Computed values

[HSE06@PBE] GaAlN₂ (gallium aluminum nitride) (#156), -2.4% biaxial strain in the (10-10) plane, other dimensions held: calculated band gap = 4.23 eV
[HSE06@PBE] trigonal Se (P3221), -2.25% uniaxial strain along [11-20]: calculated band gap = 1.44 eV; vs observed: unstrained Se (grey (trigonal), P3121): band gap = 1.8 eV